## orthorhombic Si$_3$GeS$_4$Se$_4$ in Imm2
SCAN results
remark: doubtful: it includes the strain energy of another functional's geometry
ΔE$_{mix}$ vs. Cmmm SiSSe and Cmmm GeSSe: 1.472 meV/atom